Computed values

Experimentally, Ni1 Si1 (Pnma) has a work function of 4.84 eV (approximate value). We ran RPBE//rev-vdW-DF2 on the (011) Ni1 Si1 surface [Pnma] (outer planes as cut: Si2/Ni2/Ni2/Si2 at depths of 0.0/0.8/1.1/1.9 Å, axes: 5.2 × 3.4 × 5.6 Å) (remark: not checked against measurements) and found that its work function Φ is 4.59 eV.

We ran RPBE on oxygen adsorbed on Rh(111) at a coverage of 0.25 monolayer (remark: the added element's arrangement is assumed) and found that its work function Φ is 5.51 eV.

As measured, Si2 V1 (P6222) has a work function of 3.2 eV (298 K). We ran rev-vdW-DF2 on the (112̄2) Si2 V1 surface [P6₂22] (outer planes as cut: VSi2/VSi2/VSi/Si at depths of 0.0/0.3/1.5/1.6 Å) (remark: not checked against measurements) and found that its work function Φ is 4.57 eV.

When zinc(0001) is calculated with PBEsol, the work function Φ is 3.94 eV.

When the (110) surface of RhSi [Pnma] (outer planes as cut: Si/Si/Rh/Rh at depths of 0.0/0.4/0.8/0.9 Å, axes: 5.6 × 3.1 × 6.4 Å) is calculated with r2SCAN+rVV10//rev-vdW-DF2 (remark: not checked against measurements), the work function Φ is 4.72 eV.

When one layer of pseudomorphic Ir on Ru(0001) is calculated with PBEsol (remark: the added element's arrangement is assumed), the work function Φ is 5.52 eV.

In experiments on Si2 Ta1 (P6222), the work function is 4.71 eV (298 K). We ran RPBE//rev-vdW-DF2 on the (112̄0) Si2 Ta1 surface [P6₄22] (outer planes as cut: TaSi2/Si2/Ta2/Si2 at depths of 0.0/1.1/1.2/1.3 Å) (remark: not checked against measurements) and found that its work function Φ is 4.15 eV.

When bare Cu(110) is calculated with RPBE on r2SCAN+rVV10 geometries, the work function Φ is 4.26 eV.

We ran LDA on rescaled PBEsol geometries on the (113) Co1 Si2 surface (CaF₂ structure, non-reconstructed, cut off-axis from (111), complete Si–Co–Si sandwich atop each terrace, step-edge termination with the third lowest PBEsol energy midway between the Si-rich and Co-rich limits, fewest neighbors on Co (4), 1 fewer Si per edge repeat than bulk and terraces account for) (remark: not checked against measurements) and found that its work function Φ is 4.39 eV.

When the (103) Al3 Nb1 surface [I4/mmm] (outer planes as cut: Al/Al/Al/Nb at depths of 0.0/0.6/1.2/1.7 Å, axes: 3.8 × 3.8 × 8.6 Å) is calculated with r2SCAN+rVV10//rev-vdW-DF2 (remark: not checked against measurements), the work function Φ is 3.91 eV.

We ran PBEsol on decohesion at a (0001) layer of silicon atoms substituting for cobalt in Co [P6₃/mmc] (Si at the cleaved surface after relaxation, Si areal density 4.78 nm⁻², i.e. 1 per 4 in-plane primitive cells, uncharged cell, interlayer spacing 1.98 Å at the cut) and found that its work function Φ (of the face with Si) is 4.96 eV.

We ran rev-vdW-DF2 on the (201) surface of HfSi [Pnma] (outer planes as cut: Hf/Hf/HfSi/Si at depths of 0.0/0.1/0.7/1.4 Å, axes: 6.9 × 3.8 × 5.2 Å) (remark: not checked against measurements) and found that its work function Φ is 3.73 eV.